Simulation summary

[HSE] nitrided SiO2 layer on (001)-oriented Si, added P atom (bonded to 3 O at 1.63 to 1.64 Å; 5.9 Å into the amorphous SiO2 from the interface) at a Si dangling bond (backed by three O) with P in place of the Si (charge 0; 5.9 Å into the amorphous SiO2 from the interface) in a stack (remark: one small model of the interface): intrinsic-atomic-orbital (IAO) charge of P (ground state) = 1.29 e